HfZrLaYON glass (23.1 at.% Hf, 6.3 at.% Zr, 4.8 at.% La, 3 at.% Y, 47.1 at.% O and 15.7 at.% N) was studied in r2SCAN+rVV10 (remark: a learned potential made the glass), where its density equals 8.092 g/cm³, its Young's modulus equals 136 GPa, its mean coordination of the cations equals 6.18, its mean bond length equals 2.203 Å and its formation energy equals -3.19 eV/atom. Within r2SCAN with HSE06's shift, Te-Si-S-Se glass (24 at.% Si, 23 at.% S and 8 at.% Se, balance Te) (remark: a learned potential made the glass) is found to have a refractive index at 1550 nm of 2.809. Within r2SCAN+rVV10, amorphous silicon lanthanum titanium oxide (La/(Si+La+Ti) = 0.12, Ti/(Si+La+Ti) = 0.05) (remark: a learned potential made the glass) is found to have a density of 2.871 g/cm³, a Young's modulus of 66.3 GPa, a mean coordination of the cations of 4.27, a mean bond length of 1.778 Å and a formation energy of -3.08 eV/atom. Within HSE06, S-Ge glass (33.5 at.% Ge, balance S) (remark: a learned potential made the glass) is found to have a calculated gap without tail states of 3.01 eV. aluminum titanium hafnium oxide glass (Ti/(Al+Ti+Hf) = 0.19, Hf/(Al+Ti+Hf) = 0.16) was studied in r2SCAN+rVV10 (remark: a learned potential made the glass), where its density equals 4.670 g/cm³, its Young's modulus equals 158 GPa, its mean coordination of the cations equals 5.24, its mean bond length equals 1.909 Å and its formation energy equals -3.32 eV/atom. glassy W-Nb-Ni (32 at.% Nb and 18 at.% Ni, balance W) was studied in r2SCAN (remark: a learned potential made the glass), where its density equals 13.72 g/cm³, its mean coordination equals 12.6, its mean bond length equals 2.859 Å and its formation energy equals 0.221 eV/atom. Within r2SCAN with HSE06's shift, SiCaBON glass (22.6 at.% Si, 15.6 at.% Ca, 5.2 at.% B, 32.8 at.% O and 23.8 at.% N) (remark: a learned potential made the glass) is found to have a calculated Tauc gap of 5.10 eV and a refractive index at 633 nm of 1.788. silicon aluminum yttrium oxide glass (Al/(Si+Al+Y) = 0.35, Y/(Si+Al+Y) = 0.12) was studied in r2SCAN (remark: a learned potential made the glass), where its static dielectric constant equals 6.71. Te-Se-Ge-Sb glass (24 at.% Se, 22 at.% Ge and 5 at.% Sb, balance Te) was studied in r2SCAN with HSE06's shift (remark: a learned potential made the glass; this method failed a lab check: Tauc gap, between like materials), where its calculated Tauc gap equals 0.810 eV. HfON glass (37.5 at.% Hf, 37.5 at.% O and 25 at.% N) was studied in r2SCAN+rVV10 (remark: a learned potential made the glass), where its density equals 10.14 g/cm³, its Young's modulus equals 171 GPa, its mean coordination of the cations equals 6.07, its mean bond length equals 2.136 Å and its formation energy equals -2.89 eV/atom. Ge-As-Se glass (34 at.% As and 31 at.% Se, balance Ge) was studied in r2SCAN with HSE06's shift (remark: a learned potential made the glass; this method failed a lab check: Tauc gap, between like materials), where its calculated Tauc gap equals 0.859 eV. Within r2SCAN, zinc germanium tin oxide glass (Ge/(Zn+Ge+Sn) = 0.19, Sn/(Zn+Ge+Sn) = 0.1) (remark: a learned potential made the glass) is found to have a static dielectric constant of 12.1. Within r2SCAN, amorphous Si83Al17 oxynitride with 30% N (remark: a learned potential made the glass) is found to have a formation energy of -2.279 eV/atom. Within r2SCAN with HSE06's shift, amorphous Ge33Se47Te20 (remark: a learned potential made the glass) is found to have a refractive index at 1550 nm of 2.860. Within r2SCAN with HSE06's shift, aluminum magnesium titanium oxide glass (Mg/(Al+Mg+Ti) = 0.35, Ti/(Al+Mg+Ti) = 0.08) (remark: a learned potential made the glass) is found to have a calculated Tauc gap of 4.68 eV and a refractive index at 633 nm of 1.723. Within r2SCAN+rVV10, amorphous Hf60Zn40 oxide (remark: a learned potential made the glass) is found to have a density of 8.216 g/cm³, a Young's modulus of 127 GPa, a mean coordination of the cations of 5.50, a mean bond length of 2.065 Å and a formation energy of -3.04 eV/atom. zirconium tantalum oxide glass (Ta/(Zr+Ta) = 0.47) was studied in r2SCAN with HSE06's shift (remark: a learned potential made the glass), where its calculated Tauc gap equals 4.88 eV and its refractive index at 633 nm equals 2.168. amorphous Ge5Se63S32 was studied in r2SCAN (remark: a learned potential made the glass), where its static dielectric constant equals 7.10. gallium tin zinc oxide glass (Sn/(Ga+Sn+Zn) = 0.44, Zn/(Ga+Sn+Zn) = 0.1) was studied in r2SCAN (remark: a learned potential made the glass), where its static dielectric constant equals 13.1. amorphous Ga55Hf29Sn16 oxide was studied in r2SCAN+rVV10 (remark: a learned potential made the glass), where its density equals 6.792 g/cm³, its Young's modulus equals 126 GPa, its mean coordination of the cations equals 5.25, its mean bond length equals 1.996 Å and its formation energy equals -2.49 eV/atom. tantalum germanium oxide glass (Ge/(Ta+Ge) = 0.38) was studied in r2SCAN (remark: a learned potential made the glass), where its static dielectric constant equals 13.2. Within r2SCAN with HSE06's shift, tin indium silicon oxide glass (In/(Sn+In+Si) = 0.34, Si/(Sn+In+Si) = 0.1) (remark: a learned potential made the glass) is found to have a refractive index at 633 nm of 2.026. Within r2SCAN+rVV10, amorphous In41Sn34Ga25 oxide (remark: a learned potential made the glass) is found to have a density of 6.434 g/cm³, a Young's modulus of 120 GPa, a mean coordination of the cations of 5.49, a mean bond length of 2.071 Å and a formation energy of -1.82 eV/atom. Te-Sb-Si-S glass (22 at.% Sb, 8 at.% Si and 7 at.% S, balance Te) was studied in r2SCAN with HSE06's shift (remark: a learned potential made the glass; this method failed a lab check: Tauc gap, between like materials), where its calculated Tauc gap equals 0.856 eV.